Calculated properties

[PET-MAD-S 1.6 (machine-learned potential)] cubic Pb3CdS4 in #221: compression modulus = 60 GPa
[PBEsol] HfSi in Fm-3m: compression modulus = 128 GPa
[rVV10] monoclinic SnGeSb4Te8 in #6: compression modulus = 33 GPa
[PET-MAD-S 1.6 (machine-learned potential)] monoclinic Hf2Ta3Sb4 in #8: compression modulus = 106 GPa
[PBEsol] monoclinic Cd3O2S in #9: compression modulus = 87 GPa
[PBEsol] tetragonal Sc4SiTe3 in #139: compression modulus = 72 GPa
[PET-MAD-S 1.6 (machine-learned potential)] trigonal Na2ThF6 in #162: compression modulus = 40 GPa
[MACE-MPA-0 (machine-learned potential)] monoclinic SrCa5O6 in #12: compression modulus = 104 GPa
[PBEsol] cubic Sb4SiS8 in #216: compression modulus = 42 GPa
[EAM (force field)] orthorhombic Ta4Pd in #69 (remark: doubtful: it relaxed to a cell whose proportions differ from the given one's by over 8%): compression modulus = 179 GPa
[MACE-MPA-0 (machine-learned potential)] monoclinic Sn4Se3S2 in #8: compression modulus = 41 GPa
[r²SCAN] orthorhombic ordered Ta0.5Nb1.5C in #26: compression modulus = 247 GPa
[PET-MAD-S 1.6+D3(BJ) (machine-learned potential)] orthorhombic ZnHg2SSe2 in #36: compression modulus = 57 GPa
[PBEsol] hexagonal Sc6RuP2 in #189: compression modulus = 96 GPa
[PET-MAD-S 1.6 (machine-learned potential)] hexagonal Hf3N in #182: compression modulus = 146 GPa
[PBEsol] cubic MgGa12 in #204: compression modulus = 58 GPa
[SevenNet-0 (machine-learned potential)] orthorhombic RuNi3Pt2 in #38: compression modulus = 240 GPa
[PET-OMat-S (machine-learned potential)] monoclinic La3Au3Al4Ga2 in #8: compression modulus = 69 GPa
[PET-OMat-S (machine-learned potential)] orthorhombic B5PAs2Sb2 in #44: compression modulus = 117 GPa
[PBEsol] orthorhombic Hf2Ti2N in #65 (remark: doubtful: it relaxed to a cell whose proportions differ from the given one's by over 8%): compression modulus = 151 GPa
[HSE06] trigonal Cr3WMo2C6 in #156: compression modulus = 392 GPa
[r²SCAN] tetragonal TaRu3Si2 in #123: compression modulus = 276 GPa
[rVV10] Ga4Se3S in Cm: compression modulus = 32 GPa
[r²SCAN] orthorhombic SrCaMgP2 in #36: compression modulus = 49 GPa
[PBEsol] tetragonal Au3Cu2 in #139: compression modulus = 172 GPa
[SevenNet-0 (machine-learned potential)] tetragonal Mn2FePdNi2 in #99 (remark: doubtful: it relaxed to a cell whose proportions differ from the given one's by over 8%): compression modulus = 146 GPa
[EAM (force field)] orthorhombic PtNiCu3 in #44: compression modulus = 159 GPa
[PET-OMat-S (machine-learned potential)] monoclinic NiAu5 in #12: compression modulus = 142 GPa
[r²SCAN] tetragonal HfTiTa2Ge2 in #107: compression modulus = 162 GPa
[SevenNet-0 (machine-learned potential)] Sc2BiSbO8 in Cmmm: compression modulus = 150 GPa
[PBEsol] tetragonal Hf2ZrIr9 in #123: compression modulus = 304 GPa
[SevenNet-l3i5 (machine-learned potential)] tetragonal Nb6NiCu in #139 (remark: doubtful: it relaxed to a cell whose proportions differ from the given one's by over 8%): compression modulus = 180 GPa